Computed values

Formula, Case, Functional, e²qQ/h of ²⁷Al [MHz], Electric field gradient asymmetry parameter, net unpaired spin inside the atomic Voronoi polyhedron [electrons], s-projected spin magnetization within the atom's PAW sphere [electrons], Np↑ − Np↓ in the atom's PAW sphere [electrons], d-orbital spin population in the atom's PAW sphere [electrons]
AlN, "Ga_Al–Ca_Al, charge +1, spin 1, about C1 symmetry, nucleus: Al with 4 N at 1.86 to 1.91 Å, 5.27 Å from the atom with the most spin", HSE06, 6.58, 0.51, -0.004, -0.003, -0.006, 0.003